Computed values

DFT-r2SCAN gives Sc5Pt2Te2 (Cmce, no. 64) a formation energy of -1.25 eV/atom.